DFT results

| formula | case | theory | work function φ [eV] |
|---|---|---|---|
| In₆GaBi₂ | slab cut parallel to the (001) plane, about 8 Å thick, orientation given in the ordered crystal's axes, with mercury in place of the outermost indium | BLYP | 4.01 |